Calculated properties

Q: What does r²SCAN give for Mg2CrN3 (Cmc21)?
A: The DOS-weighted average phonon frequency ω_av is 424 cm-1, the Debye temperature Θ_D based on the mean phonon frequency ⟨ω⟩ is 813 K, the widest gap in the phonon density of states is 43 cm-1, the E_ZPE is 78.8 meV atom⁻¹ and the constant-volume specific heat capacity at 298 K is 0.739 kJ/(kg K).

Q: What does r²SCAN give for Heusler YPd2Pb?
A: The average phonon frequency of the Y atoms is 136 cm-1, the average phonon frequency of the Pd atoms is 70 cm-1 and the average phonon frequency of the Pb atoms is 81 cm-1.

Task: estimate the r²SCAN result for Ag2Mn3S6 (C2/m).
Answer: average phonon frequency of the Ag atoms 71 cm-1, average phonon frequency of the Mn atoms 192 cm-1 and average phonon frequency of the S atoms 220 cm-1

Task: estimate the r2SCAN+rVV10 result for ordered Sr0.75Ca0.25S (Cmmm, No. 65).
Answer: average phonon frequency of the Sr atoms 127 cm-1, average phonon frequency of the Ca atoms 170 cm-1 and average phonon frequency of the S atoms 207 cm-1

Q: What does r²SCAN give for sulvanite copper niobium selenide (P-43m, No. 215)?
A: The average phonon frequency of the Cu atoms is 132 cm-1, the average phonon frequency of the Nb atoms is 231 cm-1 and the average phonon frequency of the Se atoms is 161 cm-1.

Task: estimate the r²SCAN result for Cu2GaF6 (Pnnm, No. 58).
Answer: average phonon frequency of the Cu atoms 155 cm-1, average phonon frequency of the Ga atoms 247 cm-1 and average phonon frequency of the F atoms 283 cm-1

Task: estimate the r²SCAN result for pentatitanium trisilicide (I4/mcm, No. 140).
Answer: average phonon frequency of the Ti atoms 229 cm-1 and average phonon frequency of the Si atoms 321 cm-1

Q: What does r²SCAN give for Na2ZnPt2O6 (C2/m, No. 12)?
A: The average phonon frequency of the Na atoms is 195 cm-1, the average phonon frequency of the Zn atoms is 180 cm-1, the average phonon frequency of the Pt atoms is 200 cm-1 and the average phonon frequency of the O atoms is 473 cm-1.

Q: What does r2SCAN+rVV10 give for ordered GeSe0.5S0.5 (Pmc21, No. 26)?
A: The average phonon frequency of the Ge atoms is 133 cm-1, the average phonon frequency of the Se atoms is 139 cm-1 and the average phonon frequency of the S atoms is 224 cm-1.

Q: What does r2SCAN+U give for Sr2AlMoO6 (I4/mmm, No. 139)?
A: The average phonon frequency of the Sr atoms is 134 cm-1, the average phonon frequency of the Al atoms is 401 cm-1, the average phonon frequency of the Mo atoms is 276 cm-1 and the average phonon frequency of the O atoms is 418 cm-1.

Task: estimate the r2SCAN+U result for SrCo3(PO4)3 (Imma, No. 74).
Answer: average phonon frequency of the Sr atoms 122 cm-1, average phonon frequency of the Co atoms 222 cm-1, average phonon frequency of the P atoms 630 cm-1 and average phonon frequency of the O atoms 510 cm-1

Task: estimate the r²SCAN result for Sr2Zn2As3 (C2/m, No. 12).
Answer: average phonon frequency of the Sr atoms 114 cm-1, average phonon frequency of the Zn atoms 127 cm-1 and average phonon frequency of the As atoms 148 cm-1

Task: estimate the r²SCAN result for Zn2ZrF8 (C2/m, No. 12).
Answer: average phonon frequency of the Zn atoms 179 cm-1, average phonon frequency of the Zr atoms 237 cm-1 and average phonon frequency of the F atoms 287 cm-1

Q: What does r2SCAN+rVV10 give for Cu2HgSnTeSe3 (Cm)?
A: The DOS-weighted average phonon frequency ω_av is 125 cm-1, the Debye temperature Θ_D based on the mean phonon frequency ⟨ω⟩ is 239 K, the widest gap in the phonon density of states is 7 cm-1, the E_ZPE is 23.2 meV atom⁻¹ and the constant-volume specific heat capacity at 298 K is 0.237 kJ/(kg K).

Task: estimate the r2SCAN+U result for Ba2MnO4 (I4/mmm, No. 139).
Answer: average phonon frequency of the Ba atoms 119 cm-1, average phonon frequency of the Mn atoms 277 cm-1 and average phonon frequency of the O atoms 355 cm-1

Task: estimate the r2SCAN+rVV10 result for MnPS4 (C2/m).
Answer: DOS-weighted average phonon frequency ω_av 270 cm-1, Debye temperature Θ_D based on the mean phonon frequency ⟨ω⟩ 518 K, widest gap in the phonon density of states 0 cm-1, E_ZPE 50.2 meV atom⁻¹ and constant-volume specific heat capacity at 298 K 0.602 kJ/(kg K)

Q: What does r2SCAN+U give for Cu2CoO3 (Pmmn, No. 59)?
A: The average phonon frequency of the Cu atoms is 211 cm-1, the average phonon frequency of the Co atoms is 192 cm-1 and the average phonon frequency of the O atoms is 407 cm-1.

Q: What does r2SCAN+U give for strontium manganate(VI) (P21/c, No. 14)?
A: The DOS-weighted average phonon frequency ω_av is 361 cm-1, the Debye temperature Θ_D based on the mean phonon frequency ⟨ω⟩ is 692 K, the widest gap in the phonon density of states is 386 cm-1, the E_ZPE is 67.1 meV atom⁻¹ and the constant-volume specific heat capacity at 298 K is 0.550 kJ/(kg K).

Q: What does r²SCAN give for Pt2CuIn (P4/mmm, No. 123)?
A: The average phonon frequency of the Pt atoms is 104 cm-1, the average phonon frequency of the Cu atoms is 141 cm-1 and the average phonon frequency of the In atoms is 146 cm-1.

Q: What does r2SCAN+U give for SrFeAlO4 (I-4, No. 82)?
A: The average phonon frequency of the Sr atoms is 113 cm-1, the average phonon frequency of the Fe atoms is 284 cm-1, the average phonon frequency of the Al atoms is 469 cm-1 and the average phonon frequency of the O atoms is 433 cm-1.

Task: estimate the r²SCAN result for Ba3Ir2O9 (R-3c, No. 167).
Answer: average phonon frequency of the Ba atoms 92 cm-1, average phonon frequency of the Ir atoms 192 cm-1 and average phonon frequency of the O atoms 409 cm-1

Task: estimate the r2SCAN+rVV10 result for Ba2HOBr (P3m1, No. 156).
Answer: average phonon frequency of the Ba atoms 97 cm-1, average phonon frequency of the O atoms 275 cm-1, average phonon frequency of the H atoms 830 cm-1 and average phonon frequency of the Br atoms 88 cm-1

Task: estimate the r2SCAN+U result for Sr6YFe(BO3)6 (R-3, No. 148).
Answer: average phonon frequency of the Sr atoms 136 cm-1, average phonon frequency of the Y atoms 185 cm-1, average phonon frequency of the Fe atoms 255 cm-1, average phonon frequency of the B atoms 898 cm-1 and average phonon frequency of the O atoms 466 cm-1

Q: What does r2SCAN+U+rVV10 give for KMnBr3 (Pnma, No. 62)?
A: The average phonon frequency of the K atoms is 104 cm-1, the average phonon frequency of the Mn atoms is 140 cm-1 and the average phonon frequency of the Br atoms is 100 cm-1.

Task: estimate the r2SCAN+U result for In2Nb6VCl18 (R-3).
Answer: average phonon frequency of the In atoms 28 cm-1, average phonon frequency of the Nb atoms 212 cm-1, average phonon frequency of the V atoms 172 cm-1 and average phonon frequency of the Cl atoms 199 cm-1

Q: What does r²SCAN give for SrAgScS3 (P21/m)?
A: The average phonon frequency of the Ag atoms is 95 cm-1, the average phonon frequency of the Sr atoms is 104 cm-1, the average phonon frequency of the Sc atoms is 196 cm-1 and the average phonon frequency of the S atoms is 222 cm-1.

Q: What does r2SCAN+rVV10 give for BaTe2 (I4/mcm)?
A: The average phonon frequency of the Ba atoms is 83 cm-1 and the average phonon frequency of the Te atoms is 88 cm-1.

Task: estimate the r2SCAN+U result for CoSc2IrO8 (Cmmm, No. 65).
Answer: average phonon frequency of the Co atoms 217 cm-1, average phonon frequency of the Sc atoms 252 cm-1, average phonon frequency of the Ir atoms 213 cm-1 and average phonon frequency of the O atoms 427 cm-1

Q: What does r²SCAN give for alpha-manganese monoarsenide (P63/mmc, No. 194)?
A: The average phonon frequency of the Mn atoms is 174 cm-1 and the average phonon frequency of the As atoms is 151 cm-1.

Q: What does r2SCAN+rVV10 give for Ca(H2PO4)2·H2O (P-1)?
A: The average phonon frequency of the Ca atoms is 217 cm-1, the average phonon frequency of the H atoms is 1636 cm-1, the average phonon frequency of the P atoms is 634 cm-1 and the average phonon frequency of the O atoms is 489 cm-1.

Q: What does r2SCAN+U give for CuNiAuO4 (Imma, No. 74)?
A: The DOS-weighted average phonon frequency ω_av is 310 cm-1, the Debye temperature Θ_D based on the mean phonon frequency ⟨ω⟩ is 594 K, the widest gap in the phonon density of states is 0 cm-1, the E_ZPE is 57.6 meV atom⁻¹ and the constant-volume specific heat capacity at 298 K is 0.370 kJ/(kg K).

Task: estimate the r²SCAN result for Ti6C2N (P42/mnm, No. 136).
Answer: average phonon frequency of the Ti atoms 261 cm-1, average phonon frequency of the C atoms 573 cm-1 and average phonon frequency of the N atoms 529 cm-1